DFT results

[DFT-PBEsol] Sn8Ge4PbSi3 (Pm): density of states within about 0.4 eV of the Fermi energy = 0.140 states/eV per atom, mixing enthalpy with respect to R-3m Sn2GeSi and R-3m Sn2GePb = -4.402 meV/atom
[HISS] MgLaAu4Zn2 (R-3m): density of states within about 0.4 eV of the Fermi energy = 0.357 states/eV per atom
[DFT-PBEsol] Rb2NbBr4I2 (I4/mmm), neutral Rb vacancy, 36-atom cell (remark: doubtful: a missing or small moment may come from starting with too little spin, or none): density of states within about 0.4 eV of the Fermi energy = 0.709 states/eV per atom
[HISS] chromium gallium carbide MAX phase, Hg substitutional on Ga (Hg_Ga), 1-in-8 replacement: density of states within about 0.4 eV of the Fermi energy = 0.205 states/eV per atom, spin polarisation near the Fermi level = 45.90 %, net spin magnetization integrated over the cell = 47.87 μB, largest atomic spin magnetic moment = 3.068 μB
[DFT-r2SCAN] GaAuMg2Sr (I4mm): density of states within about 0.4 eV of the Fermi energy = 0.557 states/eV per atom
[MS0] ZnCoRh2Sc4 (R-3m): density of states within about 0.4 eV of the Fermi energy = 0.509 states/eV per atom
[DFT-HSE06] NiV (P4/nmm): density of states within about 0.4 eV of the Fermi energy = 0.552 states/eV per atom
[DFT (LDA)] Mo3TiS2Te6 (P3m1): density of states within about 0.4 eV of the Fermi energy = 0.337 states/eV per atom
[r²SCAN+rVV10] Fe13Ge3 (Pm-3m), Os substitutional on Fe (Os_Fe) (site 2 of 4), 1-in-26 replacement: density of states within about 0.4 eV of the Fermi energy = 0.689 states/eV per atom, spin polarisation near the Fermi level = -37.00 %, net spin magnetization integrated over the cell = 63.55 μB, largest atomic spin magnetic moment = 2.863 μB
[DFT (LDA)] Ca2Cu4GaSi3 (P-4m2), neutral Ca vacancy, 30-atom cell: density of states within about 0.4 eV of the Fermi energy = 0.420 states/eV per atom
[DFT-HSE06] Sc3AsS2 (Immm), neutral As self-interstitial (As_i), 30-site supercell: density of states within about 0.4 eV of the Fermi energy = 0.333 states/eV per atom
[r²SCAN+SOC] Pd5Au2Cu (Pbam): density of states within about 0.4 eV of the Fermi energy = 0.993 states/eV per atom
[DFT-HSE06] Ti3Cu (P4/mmm) (remark: doubtful: the average over energy may be far from the value at the Fermi level itself, and can even change the other way): density of states within about 0.4 eV of the Fermi energy = 0.653 states/eV per atom
[DFT (LDA)] Ir4VLa2Si3 (P-4m2), Ge substitutional on Si (Ge_Si) (5-fold site), 1-in-9 replacement: density of states within about 0.4 eV of the Fermi energy = 0.702 states/eV per atom, largest atomic spin magnetic moment = 0.003 μB
[DFT-PBEsol] In6Pd5 (C2/m), neutral In vacancy (V_In) (13-fold site), 33-site supercell: density of states within about 0.4 eV of the Fermi energy = 0.375 states/eV per atom
[AM05] Rh5NbZr6 (C2/m): density of states within about 0.4 eV of the Fermi energy = 0.780 states/eV per atom
[DFT (LDA)] Y8Ge5Te (I-4), Ni substituting for Ge (site 1 of 2), 1 in 10: density of states within about 0.4 eV of the Fermi energy = 0.651 states/eV per atom
[DFT-r2SCAN] Ni2ZrHfGe4 (P4mm), Y substitutional on Zr (Y_Zr), 1-in-4 replacement: density of states within about 0.4 eV of the Fermi energy = 0.583 states/eV per atom
[DFT-PBEsol] VNbMo2O10 (P4mm), neutral O vacancy (next to 1 Nb), 28-atom cell: density of states within about 0.4 eV of the Fermi energy = 0.377 states/eV per atom, spin polarisation near the Fermi level = -4.28 %, net spin magnetization integrated over the cell = 0.666 μB, largest atomic spin magnetic moment = 0.351 μB
[DFT-PBEsol] Co2Sc3Si3 (Cmcm), Zn substitutional on Si (Zn_Si) (next to 3 Co, 5 Sc and 1 Si), 1-in-18 replacement: density of states within about 0.4 eV of the Fermi energy = 0.674 states/eV per atom
[HSEsol] BiSn3In3Cu4Sb (Pm): density of states within about 0.4 eV of the Fermi energy = 0.315 states/eV per atom
[MS-B86bl] Al4Cu3PtLa2 (C222), Sn substitutional on Al (Sn_Al) (site 2 of 3), 1-in-12 replacement: density of states within about 0.4 eV of the Fermi energy = 0.601 states/eV per atom
[DFT-PBEsol] Sc3CuO (Cmcm): density of states within about 0.4 eV of the Fermi energy = 0.813 states/eV per atom
[DFT-HSE06] fluorite-type Sn2Pt, Cu substitutional on Pt (Cu_Pt), 1-in-8 replacement: density of states within about 0.4 eV of the Fermi energy = 0.275 states/eV per atom
[MS0] CuAgCdMg (F222): density of states within about 0.4 eV of the Fermi energy = 0.268 states/eV per atom
[MS-PBEl] Au2GeSb (R-3m), neutral Au vacancy (V_Au), 28-site supercell: density of states within about 0.4 eV of the Fermi energy = 0.436 states/eV per atom
[optB86b-vdW] ZrCaN2 (Imma): density of states within about 0.4 eV of the Fermi energy = 0.132 states/eV per atom
[BEEF-vdW] Ti2CN (P-1), neutral N on the C site (N_C) (site 1 of 2), 24-site supercell: density of states within about 0.4 eV of the Fermi energy = 0.351 states/eV per atom
[HSEsol] Pd3Ti2Te8Se2 (P3m1), neutral Te on the Pd site (Te_Pd) (site 3 of 3), 45-site supercell: density of states within about 0.4 eV of the Fermi energy = 0.371 states/eV per atom
[DFT-r2SCAN] Ni3AgAl2 (P4/mmm): density of states within about 0.4 eV of the Fermi energy = 0.456 states/eV per atom, arithmetic mean of the Voigt and Reuss shear moduli = 68.44 GPa, VRH-averaged elastic modulus E = 180.0 GPa, stiffness matrix element C11 = 221.4 GPa, stiffness matrix element C12 = 128.4 GPa, stiffness matrix element C13 = 142.2 GPa
[AM05] Co2FeNb3Ti6 (Cmmm): density of states within about 0.4 eV of the Fermi energy = 0.995 states/eV per atom, spin polarisation near the Fermi level = 0.57 %, largest atomic spin magnetic moment = 0.370 μB
[r²SCAN+rVV10] MoZrPdSe6 (Cm), neutral Se vacancy (V_Se) (site 1 of 6), 27-site supercell: density of states within about 0.4 eV of the Fermi energy = 0.284 states/eV per atom